Computed values

Task: estimate the hybrid DFT (HSE06) result for PdAl2Cl8 in P21/c.
Answer: computed min. direct gap 3.10 eV and computed SOC-corrected band gap 3.07 eV

Task: estimate the hybrid DFT (HSE06) result for RaWF6 in C2/m.
Answer: computed min. direct gap 2.25 eV